Computed values

formula, symmetry, system, functional, second-order elastic constant C44 [GPa], νH, isotropic aggregate VP [km s⁻¹], aggregate shear-wave velocity VS [km s⁻¹], θD^el [K]
tetragonal Ca4Au3Sb, I4/mmm, -, PET-MAD-S 1.6 (machine-learned potential), 26.54, 0.268, 3.362, 1.892, 214.7
cubic ZrPdCuIn, F-43m, at the lattice parameters of TiPdCuIn, DFT-r2SCAN, 100.7, 0.369, 5.364, 2.441, 326.8